HSE06 predicts that a pair made of phosphorus substituting for silicon and a silicon vacancy defect in ZrSiO4 (#141) (remark: P_Si–v_Si can rearrange into a lower defect; shallow levels aren't counted) has a lowest stable charge of -3 e.